First-principles data

zinc substituting for gallium at the Pd(001)/GaAs(001) interface, areal density 1.56 × 10¹⁴ cm⁻² by HSE06 (remark: an idealized interface; the same calculation in r2SCAN failed its lab check on Si and Ge) → electron injection barrier at the contact 1.17 eV, Φ_Bp 0.18 eV
fcc Cu(100) deposited on scheelite-type CaZnF4(001) by r²SCAN+rVV10 with HSE06 band edges (remark: this method failed a lab check: a barrier's change between two metals on one substrate) → Schottky barrier Φ_n 1.44 eV, Schottky barrier Φ_p 6.38 eV
Pb(111)/Y2SiO5(001) interface by r²SCAN+rVV10 with HSE06 band edges → Schottky barrier Φ_n 2.88 eV
bcc Mo(100) deposited on rhombohedral GeTe(11-20) by r²SCAN+rVV10 with HSE06 band edges (remark: this method failed a lab check: a barrier's change between two metals on one substrate) → Schottky barrier Φ_n 0.70 eV
hexagonal ZrB2(0001) deposited on tetragonal Cu2CdSiTe4(103) by r²SCAN+rVV10 with HSE06 band edges (remark: this method failed a lab check: a barrier's change between two metals on one substrate) → Schottky barrier Φ_n 0.82 eV, Schottky barrier Φ_p 0.32 eV
PtIn2/ZnTe(110) Schottky contact by r²SCAN with HSE06 band edges (remark: this method failed its lab check) → Schottky barrier Φ_n 1.03 eV, Schottky barrier Φ_p 0.93 eV
monoclinic Nb2Se(100) deposited on rhombohedral InBO3(10-11) by r²SCAN+rVV10 with HSE06 band edges (remark: this method failed a lab check: a barrier's change between two metals on one substrate) → Schottky barrier Φ_n 0.54 eV, Schottky barrier Φ_p 4.22 eV
Mo(110)/BaO-terminated BaTiO3(001) interface by r²SCAN+rVV10 with HSE06 band edges (remark: the interface didn't stay intact) → Schottky barrier Φ_n 0.65 eV
CaSi/InGaP2(110) Schottky contact by r²SCAN with HSE06 band edges (remark: this method failed a lab check: a barrier's change between two contacts on one III–V crystal; this method failed a lab check: a barrier's change between two nitrides or other such compounds on Si or Ge) → Schottky barrier Φ_n 0.48 eV, Schottky barrier Φ_p 1.25 eV
YB12/Ga2AsP(110) Schottky contact by r²SCAN with HSE06 band edges (remark: this method failed its lab check) → Schottky barrier Φ_n 0.74 eV, Schottky barrier Φ_p 1.07 eV
a-Ca0.6Ti0.4O1.4/4H-SiC interface by r²SCAN with hybrid band edges (remark: a learned potential made the glass; this method failed a lab check: barrier for electrons) → conduction band discontinuity ΔE_c (positive if higher in Ca0.6Ti0.4O1.4) -0.135 eV
β′-NbRu(111) deposited on orthorhombic LaAsTe(001) by r²SCAN+rVV10 with HSE06 band edges (remark: this method failed a lab check: a barrier's change between two metals on one substrate) → Schottky barrier Φ_n 0.03 eV, Schottky barrier Φ_p 0.42 eV